- tetragonal CoNiSi₂ (P4/mmm), -2.4% (100) biaxial strain: PET-OMat-S (machine-learned potential) lowest ω_opt(Γ) (< 0 if imaginary) 108.4 cm-1
- InGa5P6 (Cm): GFN1-xTB (tight binding) lowest ω_opt(Γ) (< 0 if imaginary) 52.37 cm-1
- lonsdaleite Si, +3% (0001) biaxial strain: MACE-MPA-0 (machine-learned potential) lowest ω_opt(Γ) (< 0 if imaginary) 150.1 cm-1
- 4H-SiC, -2.4% axial strain in the [0001] direction: Tersoff (force field) lowest ω_opt(Γ) (< 0 if imaginary) 211.2 cm-1
- tetragonal YLuAl₂O₆ (I4̄2m), at 15 GPa: PET-OMat-S (machine-learned potential) lowest ω_opt(Γ) (< 0 if imaginary) -188.8 cm-1
- Ti5VC4 (P-3m1): PET-OMat-S (machine-learned potential) lowest ω_opt(Γ) (< 0 if imaginary) -47.27 cm-1
- cubic Ca₂FeH₆ (Fm3̄m): PBE lowest ω_opt(Γ) (< 0 if imaginary) 205.6 cm-1
- tetragonal Ti₂Fe₄SnC (P4/mmm): PBE lowest ω_opt(Γ) (< 0 if imaginary) -294.6 cm-1